Calculated properties

Y3ScCu4 [Im-3m] | r2SCAN meta-GGA (remark: doubtful: the cell and its end members may not have kept one structure) | energy of mixing from YCu and ScCu in the Pm-3m structure 22.71 meV/atom